Computed values

Crystal & Case & Method & Remark & Quadrupole coupling C_Q of ¹⁷O [MHz] & Field-gradient asymmetry η \\
\hline
amorphous InGaZnO4 generated with a cooling rate of 270 K/ps & O atom (bonded to 1 In, 1 Ga and 1 Zn; 3.69 Å from the defect) at an O vacancy holding one H (charge +1; as H on metal; the missing O was bonded to 1 In, 1 Ga and 2 Zn; nearest metals Ga at 1.9 Å, Zn at 2.0 Å, In at 2.1 Å, Zn at 2.6 Å and Ga at 3.5 Å) & r²SCAN & such values missed their lab check; a learned potential made the glass & 5.09 & 0.44 \\